| Formula | Symmetry | System | Method | Remark | Energy of H2's fragments side by side in r2SCAN [eV] |
|---|---|---|---|---|---|
| Ruddlesden-Popper Sr3Fe2O6 | I4/mmm | (001) surface | r2SCAN meta-GGA | on (001), next to O | -0.24 |
| Gd2Al3Si4 | Cmce | (101) surface | r2SCAN meta-GGA | on (101), next to Al, Gd and Si | -0.75 |